Mg5Rh4Ga2 (001) surface in #2, 22.4 Å film by v2-sregTM => density of states within about 0.2 eV of the Fermi level 0.330 states/eV per atom
Sn2GeBr6 in #162 by vdW-DF2 => hole mass (harmonic mean over directions) 0.790 m_e, shear modulus (Hill average) 7.13 GPa, Young's modulus (Hill average) 18.57 GPa, elastic constant C11 32.79 GPa, elastic constant C12 11.53 GPa, elastic constant C13 10.17 GPa
4H-BaCrO3 in #194, neutral V_Ba center (site 1 of 2), 40-atom cell by PBEsol (remark: not the ground state) => mean outward shift of the defect site's first shell of neighbours 0.023 Å, largest shift of a host atom 0.126 Å
La8As3PSe4 in #166, neutral P_As center, 32-atom cell by HSE06 => density of states within about 0.4 eV of the Fermi level 0.344 states/eV per atom
Mg4ZnIn5 (001) surface in #2, 13.5 Å film by HSE06 => work function 3.9 eV
ScTi5N6 in #12, neutral V_N center (site 2 of 2), 36-atom cell, from the pure elements by r2SCAN => formation energy 3.2 eV
CaSn2O3 in Pnma by LDA => computed widest gap near the Fermi level 1.373 eV, computed gap between filled and empty levels 1.373 eV
Ti3Al in #139, Pb_Al center, 1 in 9 by PET-OMat-S (machine-learned potential) => substitution energy 0.9 eV
HfZrTi2Ni4Si4 in Cm by PBEsol => volume 14 Å³ per atom
Au9Cu2Ag in Cmmm by HSE06 => formation energy 0.0 eV per atom
theta-Al2Cu (101) surface, 9.4 Å film by r2SCAN => density of states within about 0.2 eV of the Fermi level 0.372 states/eV per atom
Cs2ThI6 (111) surface in #225, 6.9 Å film by PBEsol => computed band gap 3.3 eV
Ti2VGe2 (100) surface in #127, 13.1 Å film by BEEF-vdW (remark: doubtful: it includes the strain energy of another functional's geometry) => surface energy 2.2 J/m²
HfTa2Cr8Al in #156, Nb_Ta center (next to 12 Cr, 3 Hf and 1 Ta), 1 in 6 by r2SCAN => substitution energy 0.2 eV
Pd2Au5Ag2 (001) surface in #12, 8.1 Å film by HSE06 (remark: doubtful) => density of states within about 0.2 eV of the Fermi level 0.191 states/eV per atom
Ge3Si (010) surface in #25, 19.5 Å film, hydrogen-capped by r2SCAN+D3(BJ) => electron affinity 3.7 eV
LaAuAs (11-20) surface in #194, 4.4 Å film by vdW-DF => density of states within about 0.2 eV of the Fermi level 0.649 states/eV per atom
Mg3AuZn2 in P4/mmm by r2SCAN => density of states within about 0.4 eV of the Fermi level 0.270 states/eV per atom
Sr4HfTiO8 in #65 by WC (remark: doubtful) => hole mass (harmonic mean over directions) 1.491 m_e
Co in P6/mmm, (0001) surface, 5.6 Å film by HISS => computed band gap 0.0 eV [expt.: bulk Co (phase not stated): band gap = 0 eV (a metal, no gap)]
LuInI6 in #5 by r2SCAN+D3(BJ) => mean electron effective mass 1.26 electron masses
MgPt7 in Fm-3m, Ag substituting for Pt (next to 12 Pt), 1 in 28 by LDA => density of states within about 0.4 eV of the Fermi level 1.015 states/eV per atom
FePtPdNi (11-20) surface in #160, 8.0 Å film by PBEsol => mean distance to the nearest neighbour 2.514 Å, distance between the film's outermost nuclei 6.705 Å, shortest distance between two atoms 2.400 Å
TaWMoP3 in #146, vanadium on the tungsten site, 1 in 4 by rMS-RPBEl (remark: doubtful: it includes the strain energy of another functional's geometry) => substitution energy -0.9 eV